First-principles data

Crystal & Symmetry & Case & Theory & Remark & Result \\
\hline
WNa$_{3}$O$_{3}$F$_{3}$ & R3 & -1.2% strain applied along the [0001] axis & DFT (LDA) & - & ΔE vs. the undeformed cell 0.425 meV/atom; stress along the uniaxial loading direction (positive for tension) -0.684 GPa \\
PtPd$_{2}$MnO$_{6}$ & Cmmm & +0.75% (001) biaxial strain & DFT-PBEsol & doubtful & ΔE vs. the undeformed cell 0.676 meV/atom; average of the two in-plane principal stresses (tension taken as positive) 1.072 GPa \\
AlZnPSe & R3m & biaxially strained by +2.4% in the (0001) plane, cell otherwise fixed & DFT (r2SCAN) & - & ΔE vs. the undeformed cell 13.83 meV/atom; average of the two in-plane principal stresses (tension taken as positive) 4.149 GPa \\
Mg2HfO4 & C2/m & -0.75% biaxial strain in the (100) plane & DFT (r2SCAN) & - & ΔE vs. the undeformed cell 1.199 meV/atom; average of the two in-plane principal stresses (tension taken as positive) -2.017 GPa \\
LaInO3 & P63/mmc & -3% uniaxial strain along [11-20] & MACE-MPA-0+D3(BJ) (machine-learned potential) & - & ΔE vs. the undeformed cell 5.566 meV/atom; stress along the uniaxial loading direction (positive for tension) -3.730 GPa \\
WInAlO6 & P312, No. 149 & (10-10)-plane biaxial strain: +2%, cell clamped out of plane & DFT-PBEsol & - & ΔE vs. the undeformed cell 13.18 meV/atom; average of the two in-plane principal stresses (tension taken as positive) 9.594 GPa \\
Pd$_{3}$Mg$_{2}$Sb & P$\bar{3}$m1 & +2.4% (0001) biaxial strain & vdW-DF & doubtful & ΔE vs. the undeformed cell 10.68 meV/atom \\
Mn$_{3}$Ir$_{3}$CrV & P$\bar{6}$m2 & +2% strain applied along the [11$\bar{2}$0] axis & SevenNet-l3i5 (machine-learned potential) & - & ΔE vs. the undeformed cell 1.557 meV/atom; stress along the uniaxial loading direction (positive for tension) 1.747 GPa \\
Sn$_{2}$CdZnP$_{2}$As$_{2}$ & C2 & +3% strain applied along the [001] axis & DFT (r2SCAN) & - & ΔE vs. the undeformed cell 4.144 meV/atom; stress along the uniaxial loading direction (positive for tension) 1.805 GPa \\
Tl2Pb2S3 & C2/m & +1% biaxial strain in the (001) plane & r²SCAN+rVV10 & - & ΔE vs. the undeformed cell 1.154 meV/atom; average of the two in-plane principal stresses (tension taken as positive) 0.678 GPa \\
AlIn$_{2}$N$_{3}$ & P$\bar{3}$m1 & -1.6% (0001) biaxial strain & DFT-PBEsol & - & ΔE vs. the undeformed cell 8.856 meV/atom; average of the two in-plane principal stresses (tension taken as positive) -7.849 GPa \\
AlCuCOCl$_{4}$ & P$\bar{1}$ & [100] axis strained by +1%, remaining dimensions unchanged & rVV10 & - & ΔE vs. the undeformed cell 0.152 meV/atom; stress along the uniaxial loading direction (positive for tension) 0.205 GPa \\
alpha-quartz silicon dioxide & P3$_{2}$21 & +2.25% [1$\bar{1}$00]/[0001] shear strain & non-SCC DFTB (tight binding) & - & ΔE vs. the undeformed cell 0.958 meV/atom; τ 1.128 GPa \\
AlInSc$_{2}$N$_{4}$ & P2/m & [100] axis strained by +3.6%, remaining dimensions unchanged & PET-OMAD-S (machine-learned potential) & - & ΔE vs. the undeformed cell 15.08 meV/atom; stress along the uniaxial loading direction (positive for tension) 11.94 GPa \\
Ca$_{2}$SSe & R$\bar{3}$m & +1.5% strain applied along the [0001] axis & DFT-PBEsol & - & ΔE vs. the undeformed cell 1.279 meV/atom; stress along the uniaxial loading direction (positive for tension) 1.180 GPa \\
rhombohedral potassium niobium oxide & R3m & +1% (11$\bar{2}$0) biaxial strain & AM05 & - & ΔE vs. the undeformed cell 1.488 meV/atom; average of the two in-plane principal stresses (tension taken as positive) 2.163 GPa \\
NiScLiSi & F$\bar{4}$3m & biaxially strained by +2.4% in the (001) plane, cell otherwise fixed & Hartree-Fock & - & ΔE vs. the undeformed cell 10.31 meV/atom; average of the two in-plane principal stresses (tension taken as positive) 4.555 GPa \\
bismuth oxyselenide & I4/mmm & +3% (100) biaxial strain & WC & - & ΔE vs. the undeformed cell 13.47 meV/atom; average of the two in-plane principal stresses (tension taken as positive) 4.028 GPa \\
ScAlN2 & R-3m & -2.4% uniaxial strain along [11-20] & SCAN+rVV10 & - & ΔE vs. the undeformed cell 7.902 meV/atom; stress along the uniaxial loading direction (positive for tension) -10.72 GPa \\
TiGeO4 & I-4m2 & +2% biaxial strain in the (001) plane & rigid-ion Morse (force field) & - & ΔE vs. the undeformed cell 8.811 meV/atom; average of the two in-plane principal stresses (tension taken as positive) 6.406 GPa \\
SiC & I212121 & +1% biaxial strain in the (001) plane, other dimensions held & DFT-PBEsol & - & ΔE vs. the undeformed cell 2.746 meV/atom; average of the two in-plane principal stresses (tension taken as positive) 4.037 GPa \\
tetragonal SrHfO3 & I4/mcm & +1% biaxial strain in the (001) plane & rMS-RPBEl & - & ΔE vs. the undeformed cell 2.302 meV/atom; average of the two in-plane principal stresses (tension taken as positive) 2.887 GPa \\
MgTe & F-43m & -3.6% uniaxial strain along [001], other dimensions held & DFT (r2SCAN) & - & ΔE vs. the undeformed cell 6.409 meV/atom; stress along the uniaxial loading direction (positive for tension) -1.755 GPa \\
Sn$_{9}$Si & R3m & +3% (0001) biaxial strain & GFN1-xTB (tight binding) & - & ΔE vs. the undeformed cell 17.83 meV/atom; average of the two in-plane principal stresses (tension taken as positive) 2.850 GPa \\
γ′-gallium(II) selenide & - & -1.5% (0001) biaxial strain & PBEsol+D3 & - & ΔE vs. the undeformed cell 4.118 meV/atom; average of the two in-plane principal stresses (tension taken as positive) -1.823 GPa \\
B$_{2}$PAs & P$\bar{4}$m2 & -3.6% strain applied along the [100] axis & DFT-PBEsol & - & ΔE vs. the undeformed cell 18.79 meV/atom; stress along the uniaxial loading direction (positive for tension) -13.74 GPa \\
rock-salt NbC & Fm-3m & +2% biaxial strain in the (110) plane, other dimensions held & PET-OMAD-S (machine-learned potential) & - & ΔE vs. the undeformed cell 16.12 meV/atom; average of the two in-plane principal stresses (tension taken as positive) 11.41 GPa \\
lithium niobate-type magnesium metatitanate & - & +2% (10$\bar{1}$0) biaxial strain & DFT-PBEsol & - & ΔE vs. the undeformed cell 7.297 meV/atom; average of the two in-plane principal stresses (tension taken as positive) 5.577 GPa \\
Al$_{3}$GaSb$_{3}$As & Pmm2 & biaxially strained by +1.5% in the (100) plane, cell otherwise fixed & revTPSS & - & ΔE vs. the undeformed cell 5.156 meV/atom; average of the two in-plane principal stresses (tension taken as positive) 1.954 GPa \\
Zn$_{3}$S$_{2}$Te & I$\bar{4}$m2 & +1.2% (001) biaxial strain & Stillinger-Weber (force field) & - & ΔE vs. the undeformed cell 2.750 meV/atom; average of the two in-plane principal stresses (tension taken as positive) 1.579 GPa \\
InTlNa$_{2}$Br$_{4}$ & P2/m & +3% strain applied along the [100] axis & DFT (LDA) & - & ΔE vs. the undeformed cell 1.154 meV/atom; stress along the uniaxial loading direction (positive for tension) 0.482 GPa \\
BiSbSTe$_{2}$ & Cm & [010] axis strained by +2%, remaining dimensions unchanged & r²SCAN+D3(BJ) & - & ΔE vs. the undeformed cell 2.955 meV/atom; stress along the uniaxial loading direction (positive for tension) 1.518 GPa \\